We ran DFT (r2SCAN) on Sr6Ta5O18 (R-3) and found that its largest atom-resolved magnetic moment is 0.19 μ_B, its spontaneous magnetization is 0.03 T and its Fermi-level spin polarization magnitude is 30 %. We ran DFT (r2SCAN) on Ba$_{7}$GdAlZrTi$_{6}$O$_{24}$ (R3m) (remark: the magnetic order is undecided) and found that its largest atom-resolved magnetic moment is 6.88 μ_B, its spontaneous magnetization is 0.16 T and its magnetic energy difference ΔE = E$_{other}$ − E$_{FM}$ (lowest-energy other order) is 0.0 meV per magnetic atom.